## La3As2Sb (space group P-3m1)
SCAN results
E_form: -1.65 eV per atom

## Sn2Si5Ge (space group Pm)
DFT (r2SCAN) results
atomic volume: 23.7 A^3/atom